Computed values

AuAgSn4 (P4/mmm) was studied in HSE06, where its average volume per atom equals 26 Å³/atom.

Within r2SCAN, InGaAl2Sb4 (P-42m) is found to have an average volume per atom of 31 Å³/atom.